First-principles data

## Ca₂CsRbSb₂ [P4mm]
BLYP results
theoretical band gap: 1.41 eV